First-principles data

Calculations on bond scission in Mo(PF₃)₆* to give Mo(PF₃)₅* and PF₃* on Mo(110) with a pre-existing NH adlayer of density 6.8 nm⁻² (1.75 nm² cell) with harmonic transition-state theory on r²SCAN+rVV10//rev-vdW-DF2 (remark: the same calculation in rev-vdW-DF2 missed its lab check on clean surfaces' barriers; only an estimate, as no saddle converged; may be too fast, as any rise to the separated fragments isn't counted) yield a log10 of the rate constant of the forward reaction in s⁻¹ at 200 °C of 1.2, a log10 of the rate constant of the forward reaction in s⁻¹ at 300 °C of 3.2, a log10 of the rate constant of the forward reaction in s⁻¹ at 400 °C of 4.7 and a log10 of the reactive sticking probability at 300 °C, assuming no blocking by the layer of -8.7.